Computed values

[r²SCAN+rVV10] TlMn2Se4 [P2/m]: Tl 6s orbital occupancy per atom = 1.8, E_F-referenced center of mass of the occupied Tl 6s partial DOS = -5.18 eV, Tl 6p orbital occupancy per atom = 1.0, Mn 3d orbital occupancy per atom = 5.3, E_F-referenced center of mass of the occupied Mn 3d partial DOS = -3.65 eV, Se 4p orbital occupancy per atom = 4.6
[r²SCAN] LaPdAl [Pbcm]: La 5d orbital occupancy per atom = 2.2, E_F-referenced center of mass of the occupied La 5d partial DOS = -2.04 eV, La 4f orbital occupancy per atom = 0.2, E_F-referenced center of mass of the occupied La 4f partial DOS = -1.82 eV, Pd 4d orbital occupancy per atom = 9.2, E_F-referenced center of mass of the occupied Pd 4d partial DOS = -3.58 eV
[r²SCAN] LaCo2SiC [Cmcm]: La 5d orbital occupancy per atom = 2.3, La 4f orbital occupancy per atom = 0.2, E_F-referenced center of mass of the occupied La 4f partial DOS = -2.38 eV, Co 3d orbital occupancy per atom = 7.8, E_F-referenced center of mass of the occupied Co 3d partial DOS = -2.15 eV, Si 3p orbital occupancy per atom = 3.0
[r²SCAN] K2In2B2P4O16(OH)2 [P-1]: O 2p orbital occupancy per atom = 5.0, centroid of the occupied O 2p PDOS (E_VBM = 0) = -2.73 eV